{"formula": "WRhIr2", "sg": "Amm2, orthorhombic", "xc": "r²SCAN", "calculated band gap [eV]": 0.00}
{"formula": "Ta2PtSe2S4", "sg": "C2/m", "xc": "HSE", "calculated band gap [eV]": 0.00}
{"formula": "C14H14ClN3O", "sg": "P-1, triclinic", "xc": "HSE", "calculated band gap [eV]": 4.48}
{"formula": "SrVCoAs2", "sg": "I-4m2", "xc": "HSE", "calculated band gap [eV]": 0.00}
{"formula": "TiTcCoSn", "sg": "F-43m", "xc": "HSE", "calculated band gap [eV]": 0.37}
{"formula": "Rb4MgU3O12", "sg": "Im-3m, cubic", "xc": "HSE", "calculated band gap [eV]": 3.97}
{"formula": "CoFeTi4S8", "sg": "P-1, triclinic", "xc": "HSE", "calculated band gap [eV]": 0.27}
{"formula": "Cs4TlBi3", "sg": "Pmm2", "xc": "HSE", "calculated band gap [eV]": 0.00}